Computed values

amorphous multicomponent oxide with In, Ga and Zn cations in a mole ratio of 1:3:6, O atom (bonded to 1 In and 3 Zn; 2.82 Å from the defect) at interstitial H (charge +1; as a hydroxyl; nearest metals Zn at 2.4 Å, Zn at 2.4 Å, Zn at 2.6 Å, Ga at 2.8 Å and Zn at 2.8 Å)
functional: r²SCAN
remark: not checked against measurements; a learned potential made the glass; includes a lasting rearrangement of the glass; without the cell's charged background, about 0.2 eV higher per unit of positive charge; with the core hole its sign may differ
initial-state O 1s core-level binding energy shift relative to the O average in the defect-free film: -0.17 eV
defect-induced initial-state shift in the O 1s binding energy of the same atom: 0.17 eV

zinc-blende boron nitride, defect pair of a missing nitrogen atom and hydrogen in an interstitial position, charge +1, spin 1/2, about C3v symmetry, nucleus: B with 4 N at 1.56 Å, 3.12 Å from the atom with the most spin, mean of 3 alike
functional: HSE
remark: in a test radical the isotropic part was over 25% off the all-electron value
smallest-magnitude principal value of the ¹¹B hyperfine tensor: 4.72 MHz
boron-11 HFC principal value (second largest in magnitude): 5.22 MHz
¹¹B hyperfine tensor eigenvalue of largest magnitude: 7.04 MHz
core-polarization contribution to the ¹¹B isotropic hyperfine coupling constant: -0.30 MHz

antiferrodistortive strontium titanate, manganese substitutional on titanium, charge 0, spin 3/2, about C1 symmetry, nucleus: O with 1 Ti at 1.91 Å, 1 Mn at 1.96 Å and 3 Sr at 2.68 to 2.77 Å, 1.96 Å from the atom with the most spin
functional: PBEsol on HSE06 geometries
remark: some of the distortion may be the host's own; its structure isn't quite that of the measured centre
¹⁷O isotropic hyperfine coupling constant: 0.68 MHz
¹⁷O anisotropic HFCC A_aniso (A∥ = A_iso + 2A_aniso): 1.49 MHz
eQV_zz/h at the ¹⁷O nucleus: -2.97 MHz
site spin magnetisation (Voronoi-cell integration): 0.022 electrons

threefold-coordinated Si atom bonded to two Si and one O, close to the HfSiO4/Si(001) interface, 0.7 Å into the Si from interface 1, the upper (001) face of Si against HfSiO4, total charge 0, reaction: Si-H + HCl → Si-Cl + H2
functional: RPBE
remark: one path at one site in one model; the products have a lower arrangement; not checked against measurements
energy of the final state with respect to the neutral passivated site alone and a free HCl molecule: 1.12 eV